Computed values

Crystal & Symmetry & Case & Method & Remark & Result \\
\hline
BiRu$_2$O$_6$ & P$\bar{3}$1m, trigonal & (0001) biaxial strain, ε = +3% & OFR2 & doubtful: the average over energy may be far from the value at the Fermi level itself, and can even change the other way & density of states within about 0.2 eV of the Fermi level 0.748 states/eV per atom \\
CoIr$_2$Zr & P4/mmm, tetragonal & - & PBEsol+DMFT & - & largest lasting moment of a d shell in the paramagnet 0.401 μB; largest instantaneous moment of a d shell 1.513 μB; mass enhancement of the quasiparticles 1.359 \\
neptunium trihydride & P$\bar{3}$m1, trigonal & (0001) biaxial strain, ε = +1.2% & MACE-MPA-0 (machine-learned potential) & doubtful & energy relative to the unstrained cell 2.029 meV/atom; mean in-plane stress, positive in tension 2.674 GPa \\
Ga$_2$Zn$_2$YLa & P$\bar{3}$m1, trigonal & - & SevenNet-l3i5 (machine-learned potential) & - & volume 22.1 Å³ per atom \\
La$_2$MgO$_4$ & Cmce, orthorhombic & using the MgIn$_2$O$_4$ cell parameters & r²SCAN & - & mean electron effective mass 0.69 electron masses \\
BiZrEr & P4/nmm, tetragonal & at a pressure of 6 GPa & GGA-PBEsol & - & lattice constant a 4.288 Å; lattice constant c 7.977 Å; density 10.59 g/cm³; mean distance to the nearest neighbour 3.054 Å; shortest distance from Er to its first shell of neighbours 3.076 Å; longest distance from Er to its first shell of neighbours 3.442 Å \\
Ge3Sn8C & P3m1 & +3% biaxial strain in the (0001) plane, other dimensions held & GFN1-xTB (tight binding) & doubtful: it relaxed to a cell whose proportions differ from the given one's by over 8% & energy relative to the unstrained cell 22.48 meV/atom; mean in-plane stress, positive in tension 4.030 GPa \\
dysprosium oxyfluoride & R$\bar{3}$m, rhombohedral & - & MACE-MPA-0 (machine-learned potential) & - & shear modulus (Hill average) 70.88 GPa; Young's modulus (Hill average) 183.3 GPa; elastic constant C11 238.4 GPa; elastic constant C12 101.5 GPa; elastic constant C13 106.9 GPa; elastic constant C33 220.0 GPa \\